Simulation summary

Mg2Ir3PdSi4 [P-4m2]
functional: r²SCAN
shear modulus G: 49.3 GPa
Young's modulus: 135 GPa
Poisson's ratio: 0.37
mass per unit volume: 8.90 g/cm3
modulus of hydrostatic compression: 168 GPa
A_U: 0.60

Ga2SrP2 [R-3m]
functional: r²SCAN
∂E_g/∂p: -53.0 meV/GPa
computed slope of E_g versus the natural logarithm of volume: 3.53 eV
computed direct-gap volume deformation potential a_V: -4.95 eV
modulus of hydrostatic compression: 66.7 GPa

RhBa4O6 [I4/mmm]
functional: r²SCAN
spin polarization P of the electric current: -58 %

Zn2Au4Mg3 [C2/m]
functional: r²SCAN
real dielectric function ε_1(633 nm): -22
imaginary dielectric function ε_2(633 nm): 16